With DFT-HSE06, we obtain for Pd substituting for Zr in ZrV2O7 in Pa-3 (1 in 4) a substitutional energy of 11.37 eV.
With HSE06+D3(BJ), we obtain for a neutral I vacancy in Mg2VI6 in P-31m (27-atom cell) a calculated HOMO-LUMO gap of 1.237 eV, a net spin magnetic moment per cell of 10 μB and a largest local magnetic moment (spin contribution) of 3.107 μB.
With SG4, we obtain for HfInCuO₄ in Pmc2₁ a DOS within ~0.4 eV of EF of 0.198 states/eV per atom.
With PET-OMAD-S (machine-learned potential), we obtain for Sn₄Pb₄Se₂TeS₅ in Immm an E_f of -0.45 eV/atom.